First-principles data

Ba3MnSn2O9 [P-3m1] / WC / highest spin magnetic moment among all atomic sites 2.595 Bohr magnetons
CoNi5Cu4 [P4/mmm], (110) surface, 3.5 Å film / MACE-MPA-0 (machine-learned potential) / surface formation energy 1.89 J/m²
Nb4AlC3 [P63/mmc] / BEEF-vdW / average DOS within approximately ±0.4 eV of the Fermi level 0.322 states/eV per atom
La2Rh3ZnP4 [No. 115], Mg_Zn, 1 out of 4 / r2SCAN meta-GGA / a 4.226 angstrom / c lattice constant 9.725 angstrom / average of the 4 shortest interatomic distances from the doping site 2.564 angstrom / change in average atomic volume 0.634 %
HgC4N2H4Br2 [C2/m], neutral N vacancy, 26-atom cell / mTASK / calculated energy gap between occupied and unoccupied states 1.748 eV
BaCu2Ga5 [Immm], Ni substituting for Cu, 1 in 8 / DFT-LDA / average DOS within approximately ±0.4 eV of the Fermi level 0.333 states/eV per atom
W3Ti5Si8 [No. 25] / r2SCAN meta-GGA / average DOS within approximately ±0.4 eV of the Fermi level 0.497 states/eV per atom
BaAuSb [No. 194] / r2SCAN meta-GGA / calculated energy gap between occupied and unoccupied states 0.000 eV
Nb2W2Mo [No. 42], (110) face, slab thickness = 7.8 Å / HSE06 hybrid DFT / average DOS within approximately ±0.2 eV of the Fermi level 0.658 states/eV per atom
Hf2MoPtSi2 [Pmc21] / MACE-MPA-0 (machine-learned potential) / ΔE_f -0.88 eV per atom
β-W-type Nb3In, W_Nb, 1 out of 24 / HSE06 hybrid DFT (remark: doubtful: it includes the strain energy of another functional's geometry) / energy of substitution 0.66 eV
Sn2PtS3Se3 [No. 156], P_Se (site 1 of 3), 1 out of 12 / rVV10 (remark: doubtful: it relaxed to a cell whose proportions differ from the given one's by over 8%) / calculated energy gap between occupied and unoccupied states 0.000 eV